Calculations on a (110)-oriented surface of PbCO$_2$Cl [C2/m] (d$_{slab}$ = 8.3 Å) with r2SCAN yield a surface energy of 0.21 J/m².

With HSE06, we obtain for the (001) surface of Ti6CN2 [P42/mnm] (18.2 Å film) (remark: doubtful: it includes the strain energy of another functional's geometry) a surface energy of 2.89 J/m².

With TM, we obtain for a (10-11)-oriented surface of V$_2$S$_3$ [R-3c] (d$_{slab}$ = 9.3 Å) (remark: doubtful: it includes the strain energy of another functional's geometry) a surface energy of 1.06 J/m².

Calculations on a (101)-oriented surface of Sc$_2$HfP$_2$ [P4/mbm] (d$_{slab}$ = 12.7 Å) with HSE06 (remark: doubtful: it includes the strain energy of another functional's geometry) yield a surface energy of 1.93 J/m².

Calculations on a (100)-oriented surface of LaZnAl [Pnma] (d$_{slab}$ = 11.5 Å) with HISS (remark: doubtful: it includes the strain energy of another functional's geometry) yield a surface energy of 1.33 J/m².

Calculations on a (10-10)-oriented surface of MgAu$_2$AgAl$_2$ [P-3m1] (d$_{slab}$ = 15.5 Å) with r2SCAN yield a surface energy of 1.23 J/m².

With HSE06, we obtain for a (010)-oriented surface of YIr$_2$B$_2$ [Fddd] (d$_{slab}$ = 9.2 Å) (remark: doubtful: it includes the strain energy of another functional's geometry) a surface energy of 2.05 J/m².

With r2SCAN+D3(BJ)-ATM, we obtain for a (001)-oriented surface of SrAg$_2$Te$_2$ [C2/c] (d$_{slab}$ = 13.5 Å) a surface energy of 0.24 J/m².